Computed values

[mBJ] Al₂PAsO₈ (Cmmm), shear strain of +2.4% between the [001] and [100] directions: computed band gap Eg = 3.9 eV
[hybrid DFT (HSE06)] TiNb₂Mo₃ (Cmmm): lowest optical-branch frequency at the BZ center (negative for an imaginary mode) = 128.1 cm⁻¹
[PET-OMat-S (machine-learned potential)] Pd2InCu3 (P4/mmm): average volume per atom = 15 Å³ per atom
[DFT-LDA] HfPtSi (P-62m): energy relative to the Pnma phase = 60.06 meV/atom
[LAK] Fr₂MnI₅Cl (I4mm): magnetic moment per atom = 0.3 μB per atom
[DFT-LDA] YVB₄ (P6/mmm): elastic stiffness coefficient c33 = 444.4 GPa, elastic stiffness coefficient c44 = 236.6 GPa, isotropic Poisson ratio (VRH) = 0.131, polycrystalline longitudinal sound velocity = 9.958 km s⁻¹, isotropic aggregate VS = 6.490 km s⁻¹, Debye temperature from elastic constants = 1009 K
[DFT (PBEsol)] Sr₂ZrTiO₆ (C2/m), (001) in-plane biaxial strain of +1.6%: lowest optical-branch frequency at the BZ center (negative for an imaginary mode) = 35.28 cm⁻¹, ⟨ε∞⟩ = 5.378, long-wavelength index of refraction (isotropic average) = 2.319
[DFT (PBEsol)] Sc₄SnO₂Se (P6̄m2): bulk resistivity at room temperature = 30 μΩ·cm